Simulation summary

Al3Sc (Pm-3m, no. 221), L12 structure, in tension along [111], other stresses relaxed by RPBE -> true tensile stress (at 1% tensile strain) 1.60 GPa, true tensile stress (at 2.5% tensile strain) 3.73 GPa, true tensile stress (at 5% tensile strain) 6.65 GPa, true tensile stress (at 7.5% tensile strain) 8.96 GPa, true tensile stress (at 10% tensile strain) 10.8 GPa, true tensile stress (at 12.5% tensile strain) 12.1 GPa
Si (Fd-3m), In on Si's site at the extrinsic stacking fault on (111), charge -1 by r2SCAN (VASP) -> Bader charge of In (on the site nearest the fault plane) 0.2 e, shortest In-Si distance (on the site nearest the fault plane) 2.510 Å, displacement of In off its site (on the site nearest the fault plane) 0.01 Å, Bader charge of In (far from the fault) 0.2 e, shortest In-Si distance (far from the fault) 2.511 Å, displacement of In off its site (far from the fault) 0.00 Å
bare anatase-phase TiO2 (101) substrate, Br atom (bonded to Ti of the surface; accepting an H bond from O) of reacted HBr (split into Br (on Ti) and H (on O)), coverage 0.86 per nm² by r2SCAN ΔSCF on r2SCAN+rVV10 geometries (remark: not checked against measurements; other products may be lower) -> core-level Br 3d5/2 binding-energy shift (relative to Br bonded to H in gaseous HBr) -3.78 eV, initial-state part of the Br 3d5/2 shift (relative to Br bonded to H in gaseous HBr) -1.11 eV, final-state (screening) part of the Br 3d5/2 shift (relative to Br bonded to H in gaseous HBr) -2.67 eV
pre-reactive complex for HfCl4 + Si(OH)(OSiH3)3 → Hf(OSi(OSiH3)3)Cl3 + HCl (gas phase), singlet; second reactant: a molecular model of a lone silanol; surface modeled: silica by ωB97X-D3(BJ) -> H-Cl distance (bond that the reaction forms) 2.66 Å, H-Cl Mayer bond order (bond that the reaction forms) 0.00
interface between fcc Rh(111) and MoSi2(110) (space group C11b), listed from the bottom up, matched at 3:1 surface cells, strained by up to 1.6%, close-packed rows parallel by LAK + Landauer transport (remark: the same calculation in r2SCAN missed its lab check on sharp joins of pure metals; an idealized interface; sensitive to the cell, as the crystal has few channels) -> specific resistance 13.8 fΩ m², mean electron reflection probability (incident from the lower Rh) 97.6 %, mean electron reflection probability (incident from the upper MoSi2) 49.6 %, Landauer conductance per area 0.05338 ×10¹⁵ S/m²
pseudomorphic Mo on bare ZrN(100), 1 monolayer by r2SCAN+rVV10 -> work function 3.65 eV, shortest distance from the first layer to substrate N 2.05 Å, Bader charge per atom of the first layer -0.07 e, magnitude of the top layer's Hirshfeld spin moment per atom 1.98 μB, top layer's d-band centre relative to the Fermi level 0.10 eV
gaseous PO2F, name: fluorodioxophosphorus by binary-encounter-Bethe (BEB) theory on Hartree-Fock orbitals with an ωB97M-V threshold (remark: not checked against measurements) -> electron-impact ionization rate coefficient (Maxwellian electrons, kT = 2 eV) 2.6e-17 m³/s, electron-impact ionization rate coefficient (Maxwellian electrons, kT = 3 eV) 3.5e-16 m³/s, electron-impact ionization rate coefficient (Maxwellian electrons, kT = 5 eV) 3.5e-15 m³/s, electron-impact ionization rate coefficient (Maxwellian electrons, kT = 10 eV) 2.6e-14 m³/s
clean (-111)-oriented monoclinic HfO2 surface, S atom (bonded to 2 H, and to Hf of the surface; donating an H bond to O) of intact adsorbed H2S, coverage 0.76 per nm² by PBEsol ΔSCF on r2SCAN+rVV10 geometries (remark: not checked against measurements; at best metastable, as a reacted form is lower) -> core-level S 2p3/2 binding-energy shift (relative to S bonded to 2 H in gaseous H2S) -1.42 eV
a polycrystalline CsCl-type RhAl interconnect line with a 2 nm nonconducting liner, trench twice as deep as wide, 295 K, diffuse walls, grains as long as the conductor is wide by r2SCAN + a Boltzmann-Landauer line model (remark: not checked against measurements; some of the line model's inputs missed their lab checks; the grain boundaries' resistance may not be converged) -> resistance per length (10 nm wide trench) 8630 Ω/μm, resistance per length (15 nm wide trench) 1750 Ω/μm, resistance per length (20 nm wide trench) 636 Ω/μm, resistance per length (50 nm wide trench) 36.4 Ω/μm
Si(001) 2×1 surface with the first layer replaced by Ge, without co-adsorbates, reaction SiH3* → SiH2* + H* (decomposition of an adsorbed fragment; the group's H moves to a surface Ge atom that is three or more bonds from its site, and its Si atom bonds to a surface Ge atom that is two bonds from its site) at the two atoms of one dimer (Ge-SiH3 and Ge-H), 2.36 nm² cell by rev-vdW-DF2//r2SCAN+rVV10 (remark: not checked against measurements) -> reaction energy (to the product, at the best site found) -0.13 eV
gas-phase dissociative ionization e⁻ + In(vinyl) → In⁺ + C2H3 + 2 e⁻ by B2GP-PLYP-D3(BJ)//ωB97X-D3(BJ) (remark: not checked against measurements) -> thermochemical threshold energy at 0 K 8.36 eV
clean (110)-oriented RuAl surface, C atom (in C4H9S; bonded to 2 H and 2 C; one of 2 alike) of reacted BuSH (split into C4H9S (on Ru) and H (on Ru)), coverage 1.00 per nm² by PBEsol ΔSCF on r2SCAN+rVV10 geometries (remark: its lab check passed, but had no case like this; other products may be lower) -> core-level C 1s binding energy (from the Fermi level, calibrated to one measured line) 284.71 eV
t-ZrO2 (100) slab in vacuum (P42/nmc, 8 cation layers), indexed on a 3.6 × 3.6 × 5.2 Å cell, with 3 HCl taken up on each face per 37 Å² cell by r2SCAN+rVV10 (remark: not checked against measurements) -> mean Bader charge of OH3 bound to no cations (at the surface) 0.74 e
amorphous In-Ga-Zn oxide (In:Ga:Zn = 2:1:2), O atom (bonded to 1 In and 2 Zn at 1.87 to 2.09 Å), defect-free, quenched sample 4 by DFT (r2SCAN) (remark: such values missed their lab check; a learned potential made the glass) -> quadrupole coupling C_Q of ¹⁷O 4.68 MHz, field-gradient asymmetry η 0.50
Al (Fm-3m, no. 225), Cu_Al–Ti_Al defect pair, 108-site supercell, 4.03 Å apart, on lattice sites 3.99 Å apart, sharing 4 host neighbours by DFT (r2SCAN) (remark: this method missed its lab check on indium's pairs in Cu and Ag; may not be converged with the k-mesh) -> binding energy (positive if they attract) 0.005 eV
gas-phase oxidative addition Rh(MeCp) + NH3 → RhH(MeCp)(NH2) by ωB97M-V//ωB97X-D3(BJ) (remark: this method missed its lab check on activation energies) -> activation enthalpy at 298 K (from separated reactants, singlet path) 25.7 kJ/mol